First-principles data

Compound	Symmetry	Case	Method	Remark	Result
monoclinic ZrO2	P21/c	interstitial Ta, in the growth that favours it most, with chemical potentials relative to the elements of 0 eV for Ta	r²SCAN with HSE06 band edges	a lower state may be missing; an unsure finite-size correction; not checked against measurements	formation energy at the VBM for charge state +5 -11.49 eV; formation energy at the VBM for charge state +4 -9.22 eV; defect formation energy E^f for a mid-gap Fermi level 1.19 eV
Cl⁻ + ZrCl$_2$(OSiH$_3$)⁺ ion-pair channel of gas-phase ZrCl$_3$(OSiH$_3$) under electron impact	-	-	ωB97M-V//ωB97X-D3(BJ)	not checked against measurements	thermochemical onset at 0 K 8.69 eV
Co/Si-terminated CoSi$_2$(110) with adsorbed Co(CH$_2$CHCH$_2$)(CO)$_3$	-	-	r²SCAN+rVV10//rev-vdW-DF2	the same calculation in rev-vdW-DF2 missed its lab check	ΔE$_{ads}$ (negative for stable adsorption) -0.64 eV; E$_f$ (vs. Co(s), CH$_4$(g), H$_2$O(g), H$_2$(g)) 9.78 eV
gaseous WOS	-	name: oxosulfidotungsten	r²SCAN-D4//ωB97X-D3(BJ)	not checked against measurements	anion VDE 2.59 eV
near-interface Cu_In after H addition in a stack of amorphous Al$_2$O$_3$ on (001)-oriented bixbyite In$_2$O$_3$	-	depth into In$_2$O$_3$ (bixbyite) from interface 1: 3.7 Å	r2SCAN	one site in one model; not checked against measurements	passivation reaction energy E$_r$ w.r.t. molecular H$_2$, with the Fermi level midway between the VBM and CBM of In$_2$O$_3$ in the bixbyite structure (negative values exothermic) -1.67 eV
elementary step NCCN* + * → CCN* + N* on Ir(211)	-	-	rev-vdW-DF2	not checked against measurements	energy change of the surface reaction, each species adsorbed on its own -0.94 eV
one Sc atom on free-standing monolayer GaS with one S vacancy in the upper face	-	-	r²SCAN+rVV10	this method missed its lab check	binding energy at the global-minimum site with respect to the free atom, positive if bound 4.89 eV; E$_{TS}$ (through-sheet penetration, free atom = 0) -2.22 eV; lowest-energy-site energy with respect to bulk scandium -0.69 eV; energy of the penetration transition state referenced to bulk Sc 1.98 eV; relative energy of the deepest site (zero: adatom on pristine sheet) -3.65 eV; relative energy of the pass-through transition state (zero: adatom on pristine sheet) -0.98 eV
melt-quenched Ti$_2$ON film of about 10 Å thickness between two fcc Ir(111) crystals	-	E$_{min}$ of 3 small samples, layers bottom to top, close-packed rows parallel, leads mutually aligned	r²SCAN + Landauer transport	this method missed its lab check on sharp joins of pure metals; a learned potential made the glass	spin-up specific resistance 12.0 fΩ m²; spin-resolved specific resistance (spin down) 16.7 fΩ m²